DFT results

| Formula | Space group | Functional | Calculated band gap [eV] |
|---|---|---|---|
| WVN<sub>2</sub> | P6<sub>3</sub>/mmc, No. 194 | LAK | 0.0 |